Simulation summary

| formula | space group | case | theory | remark | in-plane normal stress in the [010] direction at the highest stress (tensile positive, compressive negative) [GPa] | in-plane normal stress perpendicular to [010] at maximum stress (tension positive) [GPa] | shortest Al–Sc bond length at peak stress among bonds present in the unstrained crystal [Å] | largest separation of initially neighbouring aluminum and scandium atoms at the highest stress reached [Å] | d_min(Al–Al) at peak stress (neighbor pairs of the unstrained lattice) [Å] | max. Al-Al interatomic distance at max. stress (zero-strain neighbor list) [Å] |
|---|---|---|---|---|---|---|---|---|---|---|
| cubic scandium trialuminide | Pm-3m, cubic | L12 structure, in biaxial tension in (100), equal strains in the plane, free along its normal | r²SCAN | past the first instability in r2SCAN | 12.4 | 12.4 | 2.96 | 3.18 | 2.96 | 3.18 |